Computed values

crystal	symmetry	system	method	remark	result	observed
Ga2PSb	P3m1	Pb substituting for Ga (next to 3 P and 1 Sb), 1 in 18	PBEsol	-	D(E) averaged from about 0.4 eV below to about 0.4 eV above E$_F$ 0.139 states/eV per atom	-
SiC	P-6m2	(11-20) surface, 7.7 Å film	vdW-DF	doubtful: it includes the strain energy of another functional's geometry	surface energy per unit area 1.88 J m-2	SiC (phase not stated): mean surface energy 2.8 J/m² (ceramic)